Simulation summary

Compound	Space group	System	Functional	Remark	Result
ZB GaAs	-	substitutional Si impurity at the As site adjacent to a Ga vacancy, energetically preferred configuration in each charge state	HSE06 hybrid DFT	the pair may not be bound; a charge isn't stable at this strain	thermodynamic transition level -2/-3 above the valence band edge for +2% biaxial strain on (001), in the most stable defect orientation 1.020 eV
diamond cubic Si	Fd-3m	S on Si's site next to a vacancy of Si, in its lowest form at each charge	HSE06 hybrid DFT	the spin is unsure; a charge isn't stable at this strain	thermodynamic transition level 0/-1 above the valence band edge for +2% biaxial strain on (001), in the most stable defect orientation 0.914 eV